DFT results

We ran HSE06 on an O vacancy with added S near the interface of amorphous ZrO2 on amorphous Al2O3 (0.1 Å into the amorphous Al2O3 from interface 1) (remark: one site in one model; a metastable level; the defect moves or rebonds away from this site; includes a wider rearrangement of the stack; an unsure charge correction; this method missed its lab check) and found that its +5/+4 CTL referenced to the VBM of amorphous ZrO2 is 1.31 eV.